Computed values

Within PBEsol, Pd3WS3Se2 (Cm) (remark: without LO-TO splitting) is found to have a highest zone-center phonon frequency of 397 cm⁻¹. Within r2SCAN, BeRu3Ti4 (Im-3m) (remark: doubtful: it includes the strain energy of another functional's geometry) is found to have a formation energy of -0.64 eV per atom. GaAlY₆N₂ (Fm3̄m) was studied in HSE06, where its density of states within about 0.2 eV of the Fermi level equals 0.345 states/eV per atom. LaInN (P4/nmm) was studied in HSE06, where its lowest optical phonon at the zone centre (negative if imaginary) equals 20.85 cm⁻¹. RuRh (Pmma) was studied in HSE06, where its density of states within about 0.2 eV of the Fermi level equals 0.852 states/eV per atom and its mean Fermi velocity equals 5.043 10⁵ m/s. GaScY (P4/nmm) was studied in PBEsol, where its formation energy equals -0.48 eV per atom. Within r2SCAN, MgScNS (P4/mmm) is found to have a volume of 14.3 Å³ per atom. Within RPA@r2SCAN, t-ZrO₂ is found to have a formation energy of -3.67 eV per atom. As measured, ZrO2 (monoclinic, P21/c) has a formation enthalpy of -261.5 kcal/mol (298 K). Within PBEsol, ZrIrNiSi2 (I-4m2) is found to have a lowest optical phonon at the zone centre (negative if imaginary) of 137.0 cm⁻¹. W₂ZrSi₆ (C222) was studied in PBEsol (remark: doubtful: the average over energy may be far from the value at the Fermi level itself, and can even change the other way), where its density of states within about 0.2 eV of the Fermi level equals 0.277 states/eV per atom. InCdAsS (R3m) was studied in HSE06, where its calculated band gap equals 0.90 eV. Within LDA, RhCu₃ (Immm) is found to have a density of states within about 0.4 eV of the Fermi level of 0.878 states/eV per atom.